First-principles data

Compound; Symmetry; Theory; Remark; Formation enthalpy [eV/atom]
tetragonal ordered Rb0.75K0.25NaS; I4mm, No. 107; AM05; -; -1.01
cubic RhCu; Pm-3m, No. 221; PBEsol; -; 0.17
trigonal CdZn2SeTe2; P3m1, No. 156; PBEsol+D3; -; -0.38
trigonal Cr6S; P-31m, No. 162; HSE06; -; 1.35
tetragonal BeAg2GeS4; I-4, No. 82; r²SCAN; -; -0.55
hexagonal ZrAuZn4; P6/mmm, No. 191; vdW-DF-C09; -; -0.30
tetragonal Y2PtAg; P4/mmm, No. 123; HSE06; doubtful: it includes the strain energy of another functional's geometry; -0.85
monoclinic RbSiH2; C2, No. 5; mBEEF; -; -0.18
orthorhombic ordered Mg0.5Cd0.5Se0.25Te0.75; Fmm2, No. 42; PBEsol; -; -0.66
InGa2B2Bi5; R3m; r²SCAN; -; 0.44
tetragonal Ti2PdAg; P4/mmm, No. 123; RPA@r2SCAN; -; -0.20
Hf2TaW2N5; P3m1; HSE06; doubtful: it includes the strain energy of another functional's geometry; -0.82
tetragonal ordered CdS0.6Te0.4; I-4m2, No. 119; LDA; doubtful: it includes the strain energy of another functional's geometry; -0.50
trigonal KLiCdS2; P3m1, No. 156; LDA; -; -1.15
orthorhombic BaGa2Te4; Cccm, No. 66; PET-OMat-S (machine-learned potential); -; -0.80
ZrNbIn; I4mm; HSE06; -; -0.10
monoclinic ordered In0.25Ga0.5Al0.25P; C2/m, No. 12; r2SCAN+SOC; doubtful: it includes the strain energy of another functional's geometry; -0.06
Li5AuCu4; Cmmm; PBEsol; -; -0.12
tetragonal V2Ru3Zn; P4/mmm, No. 123; PBEsol; -; -0.29
hexagonal TiAg2; P6/mmm, No. 191; PBEsol; -; 0.04
Ta5Pt3; Cmmm; HSE06; -; -0.55
HfZr3Cu2; P4mm; vdW-DF3-opt1; -; -0.16
orthorhombic ordered Cs0.5Rb0.5NaTiO3; Amm2, No. 38; PBEsol; -; -2.48
cubic SnCuGe; F-43m, No. 216; PET-OMat-S (machine-learned potential); -; 0.08
tetragonal Cs2NaTaSe4; I-42m, No. 121; SCAN; -; -1.25
CuAl2-type CuIn2; -; HSE06; -; -0.05
Hg2V2O7; C2/m; optB88-vdW; doubtful: it includes the strain energy of another functional's geometry; -1.96
rhombohedral FeMnO3; R-3, No. 148; HSE06; -; -1.71
orthorhombic ordered Hg0.5Cd0.5Se0.25Te0.75; Fmm2, No. 42; r²SCAN; -; -0.40
triclinic Ba2Y2Zn3Ag5; P1, No. 1; r²SCAN; -; -0.24
tetragonal Ga6PAs5; P-4m2, No. 115; r²SCAN; -; -0.47
hexagonal Sc2S; P6_3mc, No. 186; MACE-MPA-0 (machine-learned potential); -; -1.24